DFT results

monoclinic InAl5PAs5 (space group Cm), In_Al× defect (site 3 of 5), 36-atom host supercell, chemical potentials taken from the elemental phases by GGA-PBEsol → formation energy E_f 0.54 eV